compound	symmetry	system	theory	remark	ΔE_sub [eV]
intermetallic LiHg3	P63/mmc	Cd at the Li position, doped at 1 in 6, biaxially strained by +1.2% in the (0001) plane	PET-MAD-S 1.6 (machine-learned potential)	-	1.0
TaMoSe3Te	P3m1	Nb at the Mo position, site fraction 1/4	rVV10	-	-0.5
hcp Y	P63/mmc	La substituting for Y, 1 in 36	PBEsol	-	0.1
Sr2HfSnO6	C2/m	Pb substituting for Sn, 1 in 4	PBEsol	-	3.0
Sc4S3Se3	-	Pb at the Sc position (next to 4 S and 2 Se) in a sheet, site fraction 1/8	RPBE	doubtful: it includes the strain energy of another functional's geometry	4.1
zincblende InBi	-	Pb at the In position, site fraction 1/16	PET-OMat-S (machine-learned potential)	-	0.3
gallium aluminum oxide (GaAl3O6)	R-3	Pb at the Ga position, site fraction 1/4	PBE	-	4.9
TaSiC2	P-4m2	B at the C position, site fraction 1/16	PBEsol	doubtful: it includes the strain energy of another functional's geometry	0.5